tetragonal RbHI₂ (I4/mcm)
functional: vdW-DF-cx
cell volume per atom: 36.7 Å³/atom

monoclinic TiNb₁₁ (P2/m)
functional: r2SCAN
cell volume per atom: 17.9 Å³/atom